Calculated properties

Within r2SCAN on r2SCAN+rVV10 geometries, an O atom (bonded to C and Al; accepting an H bond from O; one of 2 alike) of intact adsorbed Al(OMe)3 on α-cristobalite SiO<sub>2</sub>(101) surface with 4.9 single silanol groups per nm² (θ = 0.61 nm⁻²) is found to have a Bader charge of O (ground state) of -1.36 e, a Bader charge of O (with the core hole, counting its charge) of -0.76 e, an adsorbate's gain of Bader electrons with the core hole (which overstates the charge transfer) of 0.10 and a range of the initial-state O 1s shifts over the like atoms (highest less lowest) of 0.08 eV.